When an O atom (bonded to 1 In, 1 Ga and 1 Zn; 2.91 Å from the defect) at interstitial H (charge -1; as H on metal; nearest metals Zn at 1.7 Å, In at 1.9 Å, Zn at 2.6 Å, Zn at 3.4 Å and Ga at 3.4 Å) in non-crystalline InGaZnO4 is calculated with r²SCAN (remark: such values missed their lab check; a learned potential made the glass; usually not the lowest form at this charge), the ¹⁷O quadrupole coupling C_Q (eQV_zz/h) is 4.08 MHz and the quadrupole asymmetry parameter η is 0.48.